formula & space group & case & functional & remark & result \\
\hline
SiC & P63mc & molybdenum replacing silicon at the carbon-core 90° Shockley partial basal dislocation, 4H polytype, Burgers vector 1/3⟨1-100⟩, line along ⟨11-20⟩, glide plane (0001), core structure: glide set, with the double-period reconstruction, one defect per 12.3 Å of line & HSE06 on r2SCAN geometries & not checked against measurements & Fermi level above the bulk VBM at which the defect in the bulk changes between charge states 0 and -1 3.08 eV \\
bare (100) face of Si0.5Ge0.5 reconstructed into a p(2×2) pattern of tilted dimers & - & one impact of a neutral 50 eV Ar atom, incident along the normal, aimed at a point 0.1 Å from the highest atom, which is Ge, on a line that passes 0.09 Å from Ge at the top and 1.84 Å from Ge 1.7 Å below the top, slab at 0 K, depths below the host's highest atom, negative above it & r2SCAN molecular dynamics & the slab is thin for this impact; one trajectory, not a mean & depth of the projectile at t = 0.8 fs -3.87 angstrom; depth of the projectile at t = 5 fs -3.22 angstrom; depth of the projectile at t = 9.2 fs -2.57 angstrom; depth of the projectile at t = 13.5 fs -1.92 angstrom; depth of the projectile at t = 18.2 fs -1.29 angstrom; depth of the projectile at t = 19.3 fs -1.19 angstrom \\
a-SiO2 (4.1 OH/nm²) & - & reaction (O)2Zr(C5H5)(NMe2)* + H2O → (O)2Zr(C5H5)(OH)* + HNMe2 (co-reactant's ligand exchange; following O-H* + ZrCp(NMe2)3 → O-Zr(C5H5)(NMe2)2* + HNMe2 and then O-H* + O-Zr(C5H5)(NMe2)2* → (O)2Zr(C5H5)(NMe2)* + HNMe2; the grafted Zr is bonded to two O of the surface), cell area 1.45 nm² & transition-state theory on HSE06-D3(BJ)//r2SCAN+rVV10 with a ωB97M-V cluster correction & r2SCAN+rVV10 missed its lab check on barriers; a higher saddle may lie on the way; one patch of a glass that a learned potential made; the reference surface relaxed to a lower form & common logarithm of the reaction rate in s⁻¹ per open site under 1 Torr of reactant gas at 100 °C 2.4; common logarithm of the reaction rate in s⁻¹ per open site under 1 Torr of reactant gas at 200 °C 2.3; common logarithm of the reaction rate in s⁻¹ per open site under 1 Torr of reactant gas at 300 °C 2.2; common logarithm of the reaction rate in s⁻¹ per open site under 1 Torr of reactant gas at 400 °C 2.2; decadic logarithm of the unimolecular rate constant (s⁻¹) for reaction of the adsorbed complex at 100 °C 3.7; decadic logarithm of the unimolecular rate constant (s⁻¹) for reaction of the adsorbed complex at 200 °C 5.2 \\
the gas-phase ligand exchange Ir(Me-amd)(CO)2 + Si2H6 → IrH(CO)2 + CH3NC(CH3)N(CH3)SiH2SiH3 & - & Me-amd: N,N'-dimethylacetamidinate & PW6B95-D3(BJ)//ωB97X-D3(BJ) & not checked against measurements & singlet TS enthalpy at 298 K with respect to the isolated reactants (step 1 of 2) 35.4 kJ/mol \\
amorphous multicomponent oxide with In, Ga and Zn cations in a mole ratio of 1:3:6 & - & Zn atom (bonded to 4 O; 2.94 Å from the defect) at an O vacancy (charge +2; the missing O was bonded to 1 Ga and 2 Zn; nearest metals Zn at 2.3 Å, Zn at 2.4 Å, Ga at 2.5 Å, Zn at 2.9 Å and Ga at 3.0 Å) & LAK on r2SCAN geometries & such values missed their lab check; a learned potential made the glass & QCC C_Q for Zn-67 29.9 MHz \\
GaSb & F-43m & compressive loading in the [111] direction, uniaxial stress state & PBEsol & not checked against measurements; in r2SCAN an instability sets in before the peak & compressive σ_ideal (Cauchy stress, first peak) 11.9 GPa; compressive ε_eng at σ_peak 16 % \\
hydroxylated (0001) surface of α-Al2O3 at a bridging OH coverage of 15.3 nm⁻² & - & band of the symmetric Si-Cl stretch of Cl bonded to Si (mixed with the motion of the slab's own bonds; one mode per cell) at the reacting site after the step O-H* + SiCl4 → O-SiCl3* + HCl, 1.4 nm² surface cell & PBEsol & not checked against measurements; the product may have lower forms; less sure, as it couples to atoms that were held & absolute IR intensity A per cell (E-field perpendicular to the surface) 29 km/mol \\
IrSi & Pnma & Fe substitutional on Ir & r2SCAN & not checked against measurements & defect formation energy of dissolved Fe, chemical potentials fixed by bulk Fe and bulk Ir 0.84 eV \\
SiCH3(ads) → CH3(ads) + Si(ads) on Al/Cu-terminated η2-CuAl(001) in the b < c < a axis setting & - & - & RPBE//rev-vdW-DF2 & - & E_TS − E_IS, with the adsorbed reactant as initial state 1.02 eV \\
amorphous Ga-Zn-O with Ga:Zn = 1:5 & - & Zn atom (bonded to 4 O; 3.53 Å from the defect) at an O vacancy holding one H (charge -1; as H on metal; the missing O was bonded to 4 Zn; nearest metals Zn at 1.9 Å, Zn at 2.0 Å, Zn at 2.1 Å, Zn at 2.2 Å and Zn at 3.4 Å) & LAK on r2SCAN geometries & such values missed their lab check; a learned potential made the glass; it may ionize in a larger cell; metals trap two of the electrons, and in HSE06 such forms are almost never as stable as charge +1 & QCC C_Q for Zn-67 10.1 MHz \\
gaseous SnH2(NMe2) & - & name: (dimethylamido)dihydridotin & binary-encounter-Bethe (BEB) theory on G0W0 levels//ωB97X-D3(BJ) & not checked against measurements & σ_ion (total, electron impact, 50 eV) 13.6 Å²; σ_ion (total, electron impact, 70 eV) 13.9 Å²; σ_ion (total, electron impact, 100 eV) 13.2 Å²; σ_ion (total, electron impact, 200 eV) 10.1 Å²; σ_ion (total, electron impact, 500 eV) 5.73 Å²; σ_ion (total, electron impact, 1000 eV) 3.43 Å² \\
one phosphorus atom on suspended monolayer 1H-WS2 with a single top-side sulfur vacancy & - & - & HSE06-D3(BJ) on r2SCAN+rVV10 geometries & barely checked against measurements & energy released on binding the free atom at its most stable site 5.01 eV; ΔE_trap at the deepest site (relative to a pristine-sheet adatom, negative if trapped) -4.33 eV \\
hexagonal GaN & - & W substitutional on Ga, charge +2, spin 1/2, about Cs symmetry, nucleus: N with 1 W at 1.93 Å and 3 Ga at 2.01 to 2.03 Å, 1.93 Å from the atom with the most spin & HSE06 & - & ¹⁴N isotropic hyperfine coupling constant -2.82 MHz; ¹⁴N dipolar HFCC A_dip (A∥ = A_iso + 2A_dip) 2.32 MHz; ¹⁴N NQCC 0.70 MHz; asymmetry parameter of the electric-field-gradient (EFG) tensor 0.46; N↑ − N↓ in the atom's Voronoi cell 0.046 electrons; s-projected spin magnetization within the atom's PAW sphere -0.001 electrons \\
perovskite SrTiO3 with 1 Ba for Sr and 1 Zr for Ti in 8 formula units & - & one quasi-random cell, stress-free, space group R3, pseudocubic axes a ≤ b ≤ c, single domain at 0 K and fixed strain & LDA & the same calculation in r2SCAN+rVV10 missed its lab check; the cell is polar, so this may be a frozen ferroelectric's response; omits the quantum motion that keeps real SrTiO3 non-polar & lowest eigenvalue of ε(0) 82.3; second-largest eigenvalue of the total (electronic + ionic) dielectric tensor 114; largest principal static dielectric constant 114 \\
aqueous-phase scission of the tantalum–oxygen bond in TaO(OH)2-OTaO(OH)2 (a molecular model for Ta2O5) by the OH⁻ ion & - & no further explicit solvent waters, etchant at 1 M, hydrolysis pathway & ωB97M-V/C-PCM//B3LYP-D4 & this method missed its lab check; includes the metal's uptake of water; the metal may hold too few waters; with so few waters the separated reactants lie too high, so the etchant seems too reactive; forms with a further bridge, which can be much lower, were left out & G(reactant complex) − G(separated reactants) at 25 °C -175.3 kJ/mol; ΔG of the product complex vs. separated reactants (25 °C) -83.5 kJ/mol \\
formation of Hf(N(CH3)2)(Cp)* and N(CH3)2* from Hf(N(CH3)2)2(Cp)* on HfN(100) terminated by both Hf and N atoms & - & - & optB88-vdW//rev-vdW-DF2 & the same calculation in rev-vdW-DF2 missed its lab check & E_TS − E_IS, with the adsorbed reactant as initial state 0.86 eV \\
TiSi2 & Cmcm & N–vacancy defect pair (N_i–V_Si), vacancy on the 4c Si site whose nearest neighbor is Si at 2.51 Å, in a hole beside the vacant site & r2SCAN & not checked against measurements & defect formation energy relative to the lowest-energy N site at the Ti-rich limit where a native defect becomes spontaneous 0.23 eV; defect formation energy relative to the lowest-energy N site at the Si-rich limit where a native defect becomes spontaneous 1.76 eV; E_f − E_f,min for N sites at mid-range chemical potentials 0.23 eV \\
B in fcc Ir: grain-boundary diffusion, Σ9 (221)[1-10] symmetric tilt & - & - & RPBE & the same calculation in r2SCAN missed its lab check & energy difference between substitutional B and the most stable state of B there 1.29 eV; relative energy of interstitial B, referenced to the most stable B state there 0.00 eV \\
monoclinic HfO2 & P21/c & Sn on Hf's site next to Ta on Hf's site, net spin 1 μB at charge 0 and 0 μB at charge -1 & HISS & one charge is never the lowest (negative U); the host also self-traps holes; such values missed their lab check & vertical transition energy for radiative hole capture, initial charge state -1 3.49 eV; vertical valence-band-to-defect transition energy, initial charge 0 5.89 eV \\
amorphous In-Ga-O with In:Ga = 3:1 & - & nearest metal to an H on metal at an O vacancy holding one H (charge -1; with two electrons trapped on metals) & HSE06 ΔSCF on r2SCAN geometries & not checked against measurements; a learned potential made the glass; without the cell's charged background, about 0.2 eV higher per unit of positive charge; most sites may ionize in a larger cell; some sites aren't minima in HSE06; most sites are probably less stable than at charge +1 & In 3d BE shift vs. the defect-free film's In mean (average of 7 In sites) -0.05 eV; lower end of the range of In 3d binding-energy shifts ΔE_b at 7 In sites (zero at the In mean of the film without defects) -0.59 eV; In 3d core-level binding energy shift relative to the In average in the defect-free film (maximum over 7 sites where the atom is In) 0.53 eV; In 3d core-level shift (CLS) from the mean In 3d binding energy of the defect-free film, averaged over the 3 sites with 4 O and 1 H nearest neighbours 0.00 eV; In 3d core-level shift (CLS) from the mean In 3d binding energy of the defect-free film, averaged over the 4 sites with 5 O and 1 H nearest neighbours -0.08 eV \\
Rh & Fm-3m & (110) surface, unreconstructed & r2SCAN+rVV10 on rescaled PBEsol geometries & not checked against measurements & E_surf 3.0 J/m^2 \\
Si-C bond breaking by F⁻ in the water-solvated SiF3-CH3 cluster model of a low-dielectric-constant organosilicate & - & associative attack at 1 molar etchant, with 6 more water molecules included explicitly & ωB97M-V/C-PCM//B3LYP-D4 & this method missed its lab check; no saddle was found, so a constrained structure stands in for it & activation free energy from the separated reactants to the first transition state (Si–F bond formation) at 25 °C 32.5 kJ/mol \\
bare β-Mo2N(001) & - & ordered monolayer of the amine C4H11N (R-NH2 → RNH2*, R = butyl) & BEEF-vdW on rev-vdW-DF2 geometries & not checked against measurements; r2SCAN+rVV10's magnetism here may be an artefact; the uncoated surface has a lower, rebuilt form; a small difference, which magnifies errors & grafting energy per additional molecule between grafting densities of 3.69 and 5.54 nm⁻² (negative = favourable) -0.5 eV \\
amorphous Ga-Zn-O with Ga:Zn = 5:1 & - & O atom (neighbours Ga at 1.86 Å (which has 4 O), Ga at 1.86 Å (4 O), Ga at 1.90 Å (4 O)), defect-free, melt-quenched sample 7, broadened by 1 eV, energy scale aligned to the experimental peak of ZnO & LAK with a full core hole on r2SCAN geometries & such values missed their lab check; a learned potential made the glass & leading-edge position of the O K-edge XAS at σ_abs = 0.25 Mb 533.19 eV; intensity-weighted mean energy of the O K-edge absorption (528–548 eV) 538.75 eV; E_peak of the O K-edge absorption (single peak) 537.4 eV \\